First-principles data

With r2SCAN meta-GGA, we obtain for As on Si's site next to interstitial O in α-quartz SiO2 (P3221) (charge +1) a Bader charge of O (one atom 0.9 Å from the defect's centre) of -0.56 e, a Bader charge of O (one atom 1.8 Å from the defect's centre) of -0.79 e, a Bader charge of O (one atom 2.0 Å from the defect's centre) of -1.32 e, a Bader charge of O (one atom 2.1 Å from the defect's centre) of -1.31 e, a Bader charge of O (one atom 2.2 Å from the defect's centre) of -1.30 e and a Bader charge of Si (one atom 3.0 Å from the defect's centre) of 3.21 e.